Calculated properties

## VZrTi₂Ge₂ (space group P-4m2), under biaxial strain of -1.5% in the (001) plane
HSE06 hybrid DFT results
calculated energy gap: 0.00 eV

## Na₂CsH₂F (space group Immm)
M06-2X results
calculated energy gap: 5.35 eV